When an isolated Ir adatom on Cu(110) under 1.5% biaxial compressive strain is calculated with DFT (PBEsol) (remark: the same calculation in r2SCAN+rVV10 missed its lab check on metal adatoms; the adatom is metastable, as it's lower once it enters or rearranges the surface), the adsorption energy relative to the free atom (negative = bound) is -6.338 eV.